Computed values

[Slack's formula on r2SCAN+rVV10's elastic constants] rock-salt CaO: lattice thermal conductivity estimated with the Slack equation at room temperature = 80.3 W/(m·K) [measured: thermal conductivity = 14 W/(m K) (ceramic, pore-free)]